Calculations on Mg₄Te₃S (#38) with DFT (r2SCAN) (remark: doubtful: the cell and its end members may not have kept one structure) yield an enthalpy of mixing ΔH_mix from the P42/mnm end members MgTe and MgS of 37.04 meV/atom.